DFT results

Formula; Space group; Case; Method; Result; measured
ZnGeN2(11-20) surface; P3m1, #156; 9.5 Å film; DFT-PBE; electron affinity 4.97 eV; -
AlSb(1 1 0) surface; F-43m, #216; 17.4 Å film; HSE06@PBE; theoretical band gap 1.17 eV; bulk AlSb (F-43m): band gap = 1.63 eV (300 K, bulk)